Computed values

Calculations on Ta(CH3)3Cl2* on Al-terminated Al3Ta(110) precovered by CH3* at 7.2 nm⁻² (cell cross-section 1.4 nm^2) with rev-vdW-DF2 (remark: the layer has a lower arrangement that the search missed) yield a longest Ta-C bond length within the adsorbate of 2.15 Å and a longest Ta-Cl bond length within the adsorbate of 2.33 Å.